Formula; Symmetry; Functional; Resistivity times mean free path along worst axis [×10⁻¹⁶ Ω m²]
orthorhombic ScCr₆Ge₆; Amm2, No. 38; DFT-r2SCAN; 94.8